Computed values

We ran DFT (r2SCAN) on Ge4 Si1 Sn3 [Cm] (at 1 GPa) and found that its longest distance from Ge to its first shell of neighbours is 2.643 Å and its change in volume is -1.665 %.
When C1 Ga1 Sc2 Zr1 [P4/mmm] is calculated with DFT-PBEsol, the lowest optical phonon at the zone centre (negative if imaginary) is 132.1 cm⁻¹, the resistivity from phonons at 300 K (in the basal plane) is 36.29 μΩ cm, the resistivity from phonons at 300 K (along c) is 23.65 μΩ cm, the electron-phonon coupling constant λ is 0.243 and the electrons' mean free path at 300 K is 7.043 nm.
When Fe4 Nb1 Pd1 [F-43m] is calculated with DFT (r2SCAN), the calculated band gap is 0.00 eV.
When AgCd2AlTe4 [I-42m] (+3% biaxial strain in the (001) plane) is calculated with hybrid DFT (HSE06), the lattice constant a is 6.671 Å, the lattice constant c is 12.10 Å, the density is 5.366 g/cm³, the mean distance to the nearest neighbour is 2.723 Å, the shortest distance from Cd to its first shell of neighbours is 2.855 Å and the longest distance from Cd to its first shell of neighbours is 2.855 Å.
We ran GFN1-xTB (tight binding) on B2 N1 P1 [P-4m2] (remark: without LO-TO splitting) and found that its top optical phonon is 909 cm-1.
We ran WC on Al4 Ru1 [P-6m2] (on the lattice of AgAl4) and found that its calculated band gap is 0.00 eV.
When Mo1 Se2 Te2 Zr1 [P-6m2] is calculated with rVV10 (remark: without LO-TO splitting), the top optical phonon is 298 cm-1.
We ran DFT (r2SCAN) on RbCdSbBr2Cl4 [C2] and found that its mean electronic relative permittivity is 3.149 and its long-wavelength refractive index (mean over directions) is 1.774.